Calculated properties

Q: What does hybrid DFT (HSE06) give for Sr₂Ag₂PAs (space group P6̄m2, no. 187) (under 1 GPa pressure) (remark: without LO-TO splitting)?
A: The top zone-centre optical mode is 225 cm⁻¹.

Task: estimate the DFT (r2SCAN) result for ZrNbCN (space group P4/mmm, no. 123).
Answer: V/N 11.7 Å³ per atom